compound  space group  case  functional  remark  result
NiPtCoSi3  Pmm2, no. 25  uniaxial [100] strain of -3.6%, laterally clamped  AM05  -  density of electronic states g(E) within roughly 0.2 eV on either side of the Fermi level 0.531 states/eV per atom
Mo2W3  Fmmm, no. 69  -1.5% [001] uniaxial strain  DFT-LDA  -  density of electronic states g(E) within roughly 0.2 eV on either side of the Fermi level 0.529 states/eV per atom; uniaxial tensile stress (negative in compression) -5.807 GPa
MgPdLa2Sb2O2  P-4m2, no. 115  -  DFT (r2SCAN)  -  density of electronic states g(E) within roughly 0.2 eV on either side of the Fermi level 0.299 states/eV per atom
Sb2InSn  P4/mmm, no. 123  (001) in-plane biaxial strain of -3%, no out-of-plane cell relaxation  PBEsol+D3(BJ)-ATM+SOC  doubtful: the k-mesh, or the interpolation on it, may be too coarse  density of electronic states g(E) within roughly 0.2 eV on either side of the Fermi level 0.445 states/eV per atom; Fermi velocity averaged over the Fermi surface 9.499 10⁵ m/s
CoSn2 (cobalt distannide)  I4/mcm, no. 140  (100)-plane biaxial strain: -0.8%  DFT (PBEsol)  -  density of electronic states g(E) within roughly 0.2 eV on either side of the Fermi level 0.477 states/eV per atom; elastic strain energy 1.797 meV/atom; average in-plane stress (tensile positive) -2.112 GPa
Sn2Te3  R-3m, no. 166  (0001)-plane biaxial strain: +1.2%  TM  -  density of electronic states g(E) within roughly 0.2 eV on either side of the Fermi level 0.531 states/eV per atom
Cu4Ni3  R3m, no. 160  -  DFT (PBEsol)  -  density of electronic states g(E) within roughly 0.2 eV on either side of the Fermi level 0.900 states/eV per atom; spin polarization around the Fermi energy -41.93 %; highest spin moment of any atom 0.456 μ_B
Cd2Zn4NiMn  P4/mmm, no. 123  -  WC  -  density of electronic states g(E) within roughly 0.2 eV on either side of the Fermi level 0.393 states/eV per atom; spin polarization around the Fermi energy -13.10 %; highest spin moment of any atom 3.234 μ_B
Ni4PdMn3  Pmm2, no. 25  -  DFT (PBEsol)  not the ground state; doubtful  density of electronic states g(E) within roughly 0.2 eV on either side of the Fermi level 1.437 states/eV per atom; spin polarization around the Fermi energy 7.17 %; highest spin moment of any atom 2.744 μ_B
1T-vanadium ditelluride  -  (0001) in-plane biaxial strain of +3%, no out-of-plane cell relaxation  r2SCAN+rVV10  -  density of electronic states g(E) within roughly 0.2 eV on either side of the Fermi level 0.781 states/eV per atom; Fermi velocity averaged over the Fermi surface 2.588 10⁵ m/s; spin polarization around the Fermi energy 70.55 %; highest spin moment of any atom 1.663 μ_B; elastic strain energy 14.96 meV/atom; average in-plane stress (tensile positive) 2.876 GPa
NaCl-type gallium telluride  -  uniaxial [110] strain of +1%, laterally clamped  DFT-LDA  -  density of electronic states g(E) within roughly 0.2 eV on either side of the Fermi level 0.385 states/eV per atom; Fermi velocity averaged over the Fermi surface 11.81 10⁵ m/s; elastic strain energy 0.631 meV/atom; uniaxial tensile stress (negative in compression) 0.846 GPa
ScCoAlGa  Cmc21  -  AM05+U+SOC  -  density of electronic states g(E) within roughly 0.2 eV on either side of the Fermi level 0.702 states/eV per atom
Nb2PdSe6  C2/m, no. 12  (100)-plane biaxial strain: +1.5%  vdW-DF-cx  -  density of electronic states g(E) within roughly 0.2 eV on either side of the Fermi level 0.565 states/eV per atom
InHgPdPt  Pmmm, no. 47  at a pressure of 4 GPa  SCAN+rVV10  -  density of electronic states g(E) within roughly 0.2 eV on either side of the Fermi level 0.404 states/eV per atom; Fermi velocity averaged over the Fermi surface 7.204 10⁵ m/s
Bi2CuInO2S2  P-4m2, no. 115  -  WC  -  density of electronic states g(E) within roughly 0.2 eV on either side of the Fermi level 0.303 states/eV per atom
SnTe (tin telluride)  P63/mmc, no. 194  NiAs-type starting geometry  DFT (PBEsol)  -  density of electronic states g(E) within roughly 0.2 eV on either side of the Fermi level 0.199 states/eV per atom; Fermi velocity averaged over the Fermi surface 6.666 10⁵ m/s